First-principles data

RPA@r2SCAN gives CoCr (space group P-6m2) an energy difference ΔE with respect to the P4/mmm phase of 75.62 meV atom⁻¹. HSE06 hybrid DFT predicts that AlAuCu2 (space group F-43m) (remark: doubtful: it includes the strain energy of another functional's geometry) has an energy difference ΔE with respect to the P4/mmm phase of -4.28 meV atom⁻¹.